First-principles data

Calculations on Pd4MnPt5Ni4 intermetallic in Amm2, #38 with DFT-PBEsol yield an average nearest-neighbor distance around Mn (CN = 12) of 2.718 Å.
Calculations on MnCoFe6Pt2Ni6 in Cm, #8 with DFT-PBEsol yield an average nearest-neighbor distance around Mn (CN = 12) of 2.550 Å and an average nearest-neighbor distance around Co (CN = 12) of 2.519 Å.